Simulation summary

KCP (space group Cc) / HISS+SOC / calculated band gap Eg 4.50 eV